compound  space group  system  functional  remark  result
clean TiN(100) slab  -  C atom (bonded to 3 H and Si; one of 3 alike) of intact adsorbed SiMe3(NMe2), coverage 0.86 per nm²  r2SCAN on r2SCAN+rVV10 geometries  -  Q$_{Bader}$ of C (ground state) -0.78 e; range of initial-state C 1s core-level shifts among like atoms (max − min) 0.09 eV
N on O's site in amorphous In-Ga-Zn oxide (In:Ga:Zn = 5:1:3)  -  mean over sites  HSE06 (relaxed in HSE06)  a learned potential made the glass; not checked against measurements, and a related check on crystals missed  effective U of the defect 0.00 eV
amorphous SiO2 with 4.1 OH per nm²  -  reaction O-H* + Ru(EtCp)2 → O-Ru(EtCp)* + EtCpH (Ru(EtCp)2 = bis(ethylcyclopentadienyl)ruthenium) at a full inhibitor layer of (dimethylamino)trimethylsilane (bound by SiMe3(NMe2) + H* → SiC3H9* + C2H7N; 2.8 per nm²), 1.45 nm² cell, gas at 10 Pa  transition-state theory on rev-vdW-DF2//r2SCAN+rVV10  not checked against measurements; a higher saddle may lie on the way; an unconfirmed saddle; one patch of a glass that a learned potential made; the slab has a lower form; with estimated vibrations  E$_a$(from adsorbed state, 250 °C) in the Arrhenius rate law 4.23 eV; log10 k$_{fwd}$ (k$_{fwd}$ in s⁻¹, adsorbed reactant) at 250 °C -29.6; log10 of the back-reaction rate constant in s⁻¹ at 250 °C 5.8; log10 γ (γ = reaction probability per collision) at 250 °C -43.6
gaseous NbH3  -  name: niobium trihydride  ωB97M-V//ωB97X-D3(BJ)  not checked against measurements  vertical detachment energy of the anion 1.43 eV
surface decomposition of SiHF* to SiH* + F* on the Si termination of NbSi$_2$(10-12)  -  -  harmonic transition-state theory on optB88-vdW//rev-vdW-DF2  the same calculation in rev-vdW-DF2 missed its lab check on barriers; the surface itself rearranges  base-10 logarithm of the forward reaction rate constant in s⁻¹ at 200 °C 5.7; base-10 logarithm of the forward reaction rate constant in s⁻¹ at 300 °C 6.9; base-10 logarithm of the forward reaction rate constant in s⁻¹ at 400 °C 7.8; log10 k$_b$ (s⁻¹ per site, unit coverages) at 300 °C 6.8
isolated Li⁰–Zn⁰ atom pair  -  lowest electronic state found, spin-unrestricted  scalar-relativistic LDA  unlike r2SCAN's  excess of α over β electrons at an interatomic distance of 0.35 Å 1; excess of α over β electrons at an interatomic distance of 0.4 Å 1; excess of α over β electrons at an interatomic distance of 0.45 Å 1; excess of α over β electrons at an interatomic distance of 0.5 Å 1
ZnTe  F-43m  C on Zn's site  DD-RSH-CAM  a further charge may be stable  highest stable charge state 2 e; q$_{min}$ (lowest stable charge state) -3 e
hydroxylated monoclinic HfO2(-111), with 2.3 terminal OH and 2.3 bridging OH per nm², after adsorbing 4.6 HCl per nm²  -  removal of one surface atom as H2O(g), 1.31 nm² cell  r2SCAN+rVV10  not checked against measurements; an upper bound  removal energy at the easiest site found, with any ligands taken from the surface 1.60 eV
gaseous Pt(OAc)2  -  name: bis(acetato)platinum  binary-encounter-Bethe (BEB) theory on Hartree-Fock orbitals with an ωB97M-V threshold  not checked against measurements; Hartree-Fock's electronic state may differ from DFT's  Maxwellian electron-impact ionization rate coefficient at T$_e$ = 2 eV 2.9e-16 m³/s; Maxwellian electron-impact ionization rate coefficient at T$_e$ = 3 eV 2.5e-15 m³/s; Maxwellian electron-impact ionization rate coefficient at T$_e$ = 5 eV 1.8e-14 m³/s; Maxwellian electron-impact ionization rate coefficient at T$_e$ = 10 eV 1.1e-13 m³/s
Si-terminated C49-TiSi$_2$(021) with one Ti atom 4.5 Å below the surface replaced by Pt  -  axes a < c < b, Pt relaxes off the site  r2SCAN+rVV10 on rescaled rev-vdW-DF2 geometries  the same calculation in rev-vdW-DF2 missed its lab check on pure metals; the real surface would probably be partly covered by its own adatoms  Pt_Ti defect formation energy with chemical potentials from solid Pt and solid Ti 2.58 eV
orthorhombic dinickel silicide  -  -  RPBE + Boltzmann transport  the same calculation in r2SCAN missed its lab check  electrical resistivity due to phonon scattering at 673 K, current along a 44.9 μΩ-cm; b-axis phonon-limited resistivity at 673 K 41.2 μΩ-cm; electron-phonon resistivity at 673 K along [001] 49.5 μΩ-cm; ρ$_{ph}$,avg at 673 K (average over directions) 44.9 μΩ-cm
interstitial H near the interface of Al2O3 on GaN(0001)  -  0.8 Å into the GaN from interface 2, the N face, (000-1), of GaN against Al2O3, bonded to 1 N at charge +1, bonded to 3 Al at charge -1  r²SCAN  one site in one model; its depth differs with its charge; the same calculation in HSE06 missed its lab check  Fermi level position above the GaN VBM where the stable charge state changes between +1 and -1 2.30 eV
aqueous conversion of [Hf(HPO4)(OH)3(H2O)2]⁻ (distorted octahedral, singlet, ligand bound by 1 phosphoryl O, protonated at phosphoryl O) to [Hf(HPO4)(OH)3(H2O)]⁻ (octahedral, singlet, ligand bound by 2 phosphoryl O, protonated at phosphoryl O)  -  balanced by liquid water; ligand, in any protonation state: phosphate  PBE0-D3(BJ)/SMD//B3LYP-D4 with no outer waters  not checked against measurements  standard Gibbs free energy change at 25 °C 5.4 kJ mol⁻¹
gas-phase dissociation TaCl(NMe2)⁻ → TaCl⁻ + NMe2  -  -  ωB97M-V//ωB97X-D3(BJ)  not checked against measurements; a ground state's spin is unsure  ΔE of dissociation at 0 K 3.77 eV
ZrO$_2$:(La,Nb) in the polar Pca2₁ phase, on 6.25% and 6.25% of cation sites respectively  -  stress-free, one quasi-random Zr28La2Nb2O64 cell  HSE  not checked against measurements  mean high-frequency relative permittivity 4.72
reaction Al(acac)(CH3)2* → Al(acac)(CH3)* + CH3* on Mo(321)  -  acac: acetylacetonate  harmonic transition-state theory on rev-vdW-DF2  this method missed its lab check on barriers; a stray imaginary mode, so a lower structure may lie near; the barrier may be far too high, as the path may not begin at the reactant's lowest pose; no saddle was found on the path  base-10 logarithm of the forward reaction rate constant in s⁻¹ at 200 °C 6.8; base-10 logarithm of the forward reaction rate constant in s⁻¹ at 300 °C 7.9; base-10 logarithm of the forward reaction rate constant in s⁻¹ at 400 °C 8.7; log10 k$_b$ (s⁻¹ per site, unit coverages) at 300 °C 3.6; log10 of the fraction of gas-phase collisions with the surface that lead to reaction at 300 °C 0.0
gaseous Ni(OH)(Me-amd)  -  name: (N,N'-dimethylacetamidinato)(hydroxo)nickel  ωB97M-V//ωB97X-D3(BJ)  the singlet is spin-contaminated, so the true gap may differ much  singlet–triplet electronic energy gap (E$_S$ − E$_T$) 0.40 eV
gas-phase DI process e⁻ + Ru(C$_2$H$_4$)(CO)$_4$ → 2e⁻ + Ru(C$_2$H$_4$)(CO)$_3$⁺ + CO  -  -  PBE0-D3(BJ)//ωB97X-D3(BJ)  not checked against measurements  thermochemical threshold at 0 K 8.78 eV
P42/nmc-phase Hf$_{0.5}$Zr$_{0.5}$O$_2$ whose cation sites are 6.25% Ho and whose O sites are 1.56% vacant, the vacancies compensating the dopant  -  stress-free, one quasi-random Hf15Zr15Ho2O63 cell  GGA-PBEsol  not checked against measurements  shortest cell edge in the pseudocubic setting 5.072 Å; intermediate pseudocubic lattice parameter 5.081 Å; longest pseudocubic axis 5.153 Å
solid Mo(C5H4tBu)2Cl2  -  molecular crystal, space group P21  rev-vdW-DF2  -  mean Mo-Cl bond length 2.504 Å; mean Mo-C bond length 2.329 Å; shortest intermolecular d(Cl···H) 2.45 Å; shortest intermolecular d(C···H) 2.66 Å; shortest nonbonded H...H distance between molecules 2.16 Å
amorphous In-Ga oxide (In:Ga = 1:1)  -  metal atom (of those within 4 Å) whose 1s level changes most at an O vacancy (charge +2)  LAK ΔSCF on r2SCAN geometries  not checked against measurements; a learned potential made the glass; without the cell's charged background, about 0.2 eV higher per unit of positive charge; some sites include a lasting rearrangement of the glass  In 3d ⟨ΔE$_b$⟩ over the 4 sites with bonds to 5 O (zero at the mean In binding energy of the film without defects) 0.32 eV; In 3d ⟨ΔE$_b$⟩ over the 4 sites with bonds to 6 O (zero at the mean In binding energy of the film without defects) -0.18 eV
clean (110) surface of tungsten  -  reaction Hf(OtBu)4 → C16H35HfO4* + H* (by C-H scission; Hf(OtBu)4 = tetrakis(tert-butoxo)hafnium) at a full inhibitor layer of trimethoxy(propyl)silane (bound by Si(nPr)(OMe)3 → SiC5H13O2* + CH2O* + ½ H2; 2.0 per nm²), 1.48 nm² cell, gas at 10 Pa  transition-state theory on rev-vdW-DF2//r2SCAN+rVV10  not checked against measurements; an unconfirmed saddle; the inhibitors move aside, over an unknown barrier; with estimated vibrations  E$_a$(from adsorbed state, 250 °C) in the Arrhenius rate law 1.82 eV; log10 k$_{fwd}$ (k$_{fwd}$ in s⁻¹, adsorbed reactant) at 250 °C -7.8; log10 of the back-reaction rate constant in s⁻¹ at 250 °C 6.5; log10 γ (γ = reaction probability per collision) at 250 °C -21.1
the aqueous cleavage of the Ga-O bond of Ga(OH)2(H2O)-OGa(OH)2(H2O) (a cluster model of Ga2O3) by HBr  -  3 further explicit waters, etchant at 1 mol/L, its parts already together, a path on which the metal first binds the new group  LC-ωPBE-D3(BJ)/SMD//B3LYP-D4  this method missed its lab check; the metal has fewer neighbors than in many solids, so may react far more easily than its film; the metal may hold too few waters; ωB97M-V's barriers on metals are below measured ones; forms with a further bridge, which can be much lower, were left out  activation free energy at 25 °C (largest rise from the reactants or any earlier minimum) 38.0 kJ mol⁻¹; log10 of the pseudo-first-order Eyring rate constant per bond in s⁻¹ at 25 °C and 1 mol/L preassociated etchant 6.1
P42/nmc-phase HfO$_2$ whose cation sites are 12.5% Y and whose O sites are 3.12% vacant, the vacancies compensating the dopant  -  clamped to the polar phase's (111) plane at 0% biaxial strain, in its own lowest orientation, one quasi-random Hf28Y4O62 cell  r2SCAN+rVV10  the tetragonal cell is distorted, and is tetragonal only on average  mass density 9.828 g cm⁻³; effective polar phonon frequency 238 cm^-1
C2H4 adsorbed on fluorinated rutile TiO2(110), with 5.2 terminal F and 5.2 bridging F per nm²  -  coverage 0.87 per nm², intact  r2SCAN+rVV10  the surface is metastable, as it has a lower form  shortest non-bonded adsorbate C to surface Ti distance 4.02 Å; largest Δr(C–C) upon adsorption 0.002 Å; largest-magnitude change in C-H bond length on adsorption (signed) 0.001 Å
wurtzite AlN with Lu on 16.7% of the cation sites  -  (0001) film at +3% biaxial strain, one quasi-random Al40Lu8N48 cell  r2SCAN+rVV10  -  cell volume normalised by the number of cation sites 23.21 Å3; axial ratio 1.487; ⟨u⟩ 0.3989; half the trace of the in-plane stress tensor (tensile positive) 10.0 GPa
L12 scandium trialuminide  -  Li incorporated on the Al sublattice ($\mathrm{Li_{Al}}$)  r²SCAN  not checked against measurements  defect relaxation volume 2.1 Å3; biaxial strain coefficient of the defect formation energy ((001) plane, tensile positive), lowest value over all orientations -23 meV/%; biaxial strain coefficient of the defect formation energy ((001) plane, tensile positive), highest value over all orientations -12 meV/%; rate of change of the formation energy with uniaxial-stress tensile strain along [100], lowest value over orientations -14 meV/%; dE_f/dε for uniaxial stress ∥ [100] (ε > 0 in tension, max. over orientations) -5 meV/%
gaseous Fe(CO)2(OH2)  -  name: aquadicarbonyliron  ωB97M-V//ωB97X-D3(BJ)  not checked against measurements; spin-contaminated; a ground state's spin is unsure  adiabatic electron affinity for forming the anion as weakly bound fragments 0.66 eV
amorphous multicomponent oxide with In, Ga and Zn cations in a mole ratio of 3:1:2  -  O atom (bonded to 4 In; 3.37 Å from the defect) at an O vacancy holding one H (charge +1; as H on metal; the missing O was bonded to 3 In; nearest metals In at 2.0 Å, In at 2.0 Å, In at 2.2 Å, Ga at 3.5 Å and Zn at 3.7 Å)  r²SCAN  such values missed their lab check; a learned potential made the glass  ¹⁷O quadrupole coupling constant (C_Q) 3.53 MHz; electric-field-gradient (EFG) asymmetry η 0.57
a 2-atom Cu cluster on bare WC(0001), ending in W  -  lowest flat-lying form  r2SCAN+rVV10  -  minimum intra-cluster Cu-Cu bond length 2.62 Å; nearest-neighbour distance to surface W 2.47 Å; total Bader charge of the cluster -0.52 e; sum of the Hirshfeld spin moments of the cluster atoms 0.0 μB; binding energy of the cluster to the surface, relative to the free cluster in the same frozen geometry (positive if bound) 5.91 eV
clean (111) surface of copper  -  reaction BuCHCH2 → C6H11* + H* (by C-H scission; BuCHCH2 = 1-hexene), 0.88 nm² cell  r2SCAN+rVV10  -  d$_{TS}$(C–H) of the bond cleaved in the reaction 1.63 Å; lower bound on the imaginary frequency of the transition state 990 cm^-1; ΔE$_{ZPE}$ of the transition state with respect to the isolated reactants -0.20 eV
zinc-blende Ge$_{0.5}$Si$_{0.5}$  -  In incorporated on the Ge sublattice ($\mathrm{In_{Ge}}$), ordered model, charge -1, no free-carrier scattering  r2SCAN + T-matrix and Boltzmann transport  this method missed its lab check on dopants that give free carriers; the real, disordered material conducts heat much less well  κ$_{lat}$(300 K) at a defect concentration of 1×10¹⁷ cm⁻³ 127 W/(m K); 300 K lattice thermal conductivity at a defect density of 1E18 cm-3 124 W/(m K); k$_L$ (300 K, defect conc. 1e19 cm⁻³) 105 W/(m K); 300 K lattice thermal conductivity at a defect density of 1E20 cm-3 60.8 W/(m K); phononic thermal conductivity at 300 K with 1 × 10²¹ defects per cubic centimetre 25.5 W/(m K)